DFT results

- Rb3TaTe4 (space group I-43m): DFT-r2SCAN volume 43.7 Å³/atom